crystal; symmetry; functional; harmonic average of the effective mass of holes over crystal directions [m_0]; G_H [GPa]; Hill Young's modulus E_H [GPa]; ν (Hill average); polycrystalline P-wave velocity [km s⁻¹]
orthorhombic CdMg3Te4; Pmm2; GGA-PBEsol; 0.347; 12.12; 32.81; 0.353; 3.525